Crystal; Space group; Theory; Result
FeRuSi2; P4/mmm; r2SCAN; "G-modulus 106 GPa; elastic modulus (E) 281 GPa; Poisson's ratio 0.32; density 7.79 g/cm3; B 263 GPa; A^U 0.93"
scandium tin selenide (Sc₂SnSe₄); Cmcm; HSE06; theoretical band gap 1.11 eV
TiVSb; Pmmn; r2SCAN; "absorption cross section per particle volume (C_abs/V) for a small sphere immersed in water, 400 to 700 nm 14 μm²/μm³; absorption cross section per particle volume (C_abs/V) for a small sphere immersed in water, 700 to 1350 nm 4.2 μm²/μm³"
cesium thallium zinc fluoride (CsTlZnF₆); Imma; r2SCAN; "electric field gradient (EFG) V_zz at zinc nuclei -4.28 ×10²¹ V/m²; EFG asymmetry (Zn) 0.03; absolute value of the nuclear quadrupole coupling constant of zinc 12.6 MHz; highest NQR transition frequency for Zn 3.79 MHz"
Ca-Y-Ga compound CaY₂Ga₉; P4/mmm; r2SCAN; "average Bader volume per Ca atom 12.7 Å3; average Bader volume per Y atom 15.3 Å3; average Bader volume per Ga atom 21.0 Å3"
Y-Au-Zn-Al compound Y₂AuZn₄Al₃; P4̄m2; r2SCAN; (ρλ)_max (worst transport axis) 15.7 ×10⁻¹⁶ Ω m²
C₅H₆ClN₃; P2₁/c; r²SCAN+rVV10; electron effective mass 5.80 m₀
lanthanum cerium plutonium nitride (La₂CePuN₄); P2/m; HSE06; theoretical band gap 0.00 eV
Cr₂ZrCP; Cmcm; r2SCAN; "average Bader volume per Zr atom 13.0 Å3; average Bader volume per Cr atom 10.1 Å3; average Bader volume per C atom 13.1 Å3; average Bader volume per P atom 17.1 Å3"
V5Rh4Pt; P4/mmm; r2SCAN; "V 3d partial density of states at the Fermi level per eV per V atom 1.27; Rh 4d partial density of states at the Fermi level per eV per Rh atom 0.38; Pt 5d partial density of states at the Fermi level per eV per Pt atom 0.19"
MoBrCl₃; P1̄; r²SCAN+U+rVV10; Curie-Weiss temperature θ_CW -7.0 K
calcium yttrium rhodium oxide (CaY₂RhO₆); P2₁/c; r2SCAN; "elastic stiffness C11 248 GPa; elastic stiffness C12 141 GPa; elastic stiffness C13 94.1 GPa; elastic stiffness C22 289 GPa; elastic stiffness C23 111 GPa; elastic stiffness C33 191 GPa"
scandium vanadium telluride (Sc₂VTe₄); Cm; r²SCAN+rVV10; E(VB) − E(VB−1) in the spin channel of the valence-band maximum 0.01 eV
Pt8Zn2As; P4/mmm; r2SCAN; formation enthalpy -0.35 eV atom⁻¹
PaNpVO6; P-31c; r²SCAN+U; "magnitude of the Np spin magnetic moment with spin-orbit coupling 2.57 μ_B; magnitude of the V spin magnetic moment with spin-orbit coupling 1.50 μ_B; total spin magnetization with SOC 4.87 μB per formula unit"
YScPd2; P4/mmm; r2SCAN; "electron occupation of the 4d subshell per yttrium atom 2.0; mean energy of the filled yttrium 4d states measured from the Fermi level -2.46 eV; electron occupation of the 3d subshell per scandium atom 1.7; mean energy of the filled scandium 3d states measured from the Fermi level -2.42 eV; electron occupation of the 4d subshell per palladium atom 9.3; mean energy of the filled palladium 4d states measured from the Fermi level -3.56 eV"